Crystal; Symmetry; Functional; Computed onset above band gap [eV]; Onset of direct absorption at 10 per μm [eV]; Direct absorption at 589 nm [per μm]; Efficiency of an ideal solar cell 0.5 μm thick by direct absorption [%]
monoclinic C5H4ClNO2; #14; r²SCAN+rVV10 shifted to the HSE06 gap; 0.07; 3.79; 0.00; 0.3
orthorhombic Ba2 Hf1 Mn1 Se5; #36; r²SCAN+rVV10 shifted to the HSE06 gap; 0.35; 2.83; 1.1; 20.2